rhombohedral Hf3Y5N8 (space group R-3m) by DFT (PBEsol) → bulk elastic modulus 212 GPa
orthorhombic NbSi (101) surface (space group Cmcm) by r²SCAN+rVV10 → specific surface energy 1.70 J/m2
Mg3NF3 (space group Pm-3m) by hybrid DFT (HSE06) → theoretical minimum vertical gap between the valence and conduction bands 5.41 eV
orthorhombic MoUC2 (011) surface (space group Pnma) by DFT (r2SCAN) → specific surface energy 2.43 J/m2
triclinic Mo6Fe6LaSr11O36 (space group P1), interstitial Ni atom by r²SCAN+U → interstitial nickel binding energy -3.24 eV, ΔV_rel(Ni_i) 16.2 Å^3, M_tot(host cell + one Ni atom) − M_tot(host cell) -2 Bohr magnetons
Cd5Ga2Se8 (space group I-4m2) by r²SCAN+rVV10 → crystal density 5.48 g/cm3, formation energy with respect to competing phases 24 meV/atom, cohesive energy 2.98 eV atom⁻¹
orthorhombic ZnNi6W (110) surface (space group Cmmm) by DFT (r2SCAN) → specific surface energy 2.25 J/m2
V5Si4 (space group P41212) by DFT (r2SCAN) → crystal density 5.13 g/cm3, formation energy with respect to competing phases 77 meV/atom, cohesive energy 5.18 eV atom⁻¹, density of states at the Fermi level 0.72 per eV per atom
orthorhombic SnFeNaO4 (space group Pnma) by r²SCAN+U → bulk elastic modulus 133 GPa
tetragonal NbZrGe (space group I4/mmm) by DFT (r2SCAN) → crystal density 7.63 g/cm3, formation energy with respect to competing phases -62 meV/atom, cohesive energy 6.11 eV atom⁻¹, density of states at the Fermi level 0.45 per eV per atom
orthorhombic AlSr3Sb3 (space group Cmce) by a fit to the RPA's screening (on r²SCAN's bands) → range-separation parameter μ 1.13 Å⁻¹
Pb15NiS48 (space group P1), (111) surface, no spin by r²SCAN+rVV10 → specific surface energy 0.18 J/m2
Zn4OF6 (space group P42/nmc) by DFT (r2SCAN) → mean atomic volume 10.8 Å^3/atom
Cs3Pd2Hg7 (space group I4/mmm) by r²SCAN+rVV10 → mean atomic volume 34.6 Å^3/atom
YTa44B90 (space group C2/m) by DFT (r2SCAN) → E_form -0.68 eV atom⁻¹
rhombohedral AgTaO3 (silver tantalate) (space group R-3c) by hybrid DFT (HSE06) → theoretical minimum vertical gap between the valence and conduction bands 3.55 eV
tetragonal MnPrGe (103) surface (space group P4/nmm) by DFT (r2SCAN) → vacuum work function 3.20 eV
AgRhS2 (space group P21/m) by DFT (r2SCAN) → E_form -0.47 eV atom⁻¹
hexagonal Ti2CSe (space group P63/mmc) by DFT (r2SCAN) → crystal density 5.78 g/cm3, formation energy with respect to competing phases -72 meV/atom, cohesive energy 6.10 eV atom⁻¹, density of states at the Fermi level 0.28 per eV per atom
LiGe3AsTe5 (space group R3m), (11-20) surface by r²SCAN+rVV10 (remark: a learned potential puts a cut that couldn't be used 0.07 J/m² lower) → depth of the conduction band minimum below the vacuum level in semilocal DFT 4.18 eV, ionisation potential from a semi-local functional 4.57 eV
monoclinic AuSi31 (space group Cm) by DFT (r2SCAN) → crystal density 2.75 g/cm3, formation energy with respect to competing phases 61 meV/atom, cohesive energy 4.57 eV atom⁻¹, density of states at the Fermi level 0.13 per eV per atom
Ta2NbSe2S4 (space group Cm) by r²SCAN+D4 → theoretical bandgap energy 0.00 eV
fergusonite LuNbO4 (space group C2/c) by HSE06, of the electrons alone, at long wavelengths → refractive index 2.075, linear birefringence 0.111
cementite-type Pd3P (110) surface, sites: 1 by RPA, on RPBE's structures → adsorption energy ΔE_ads of O at the random-phase approximation (RPA) level 0.37 eV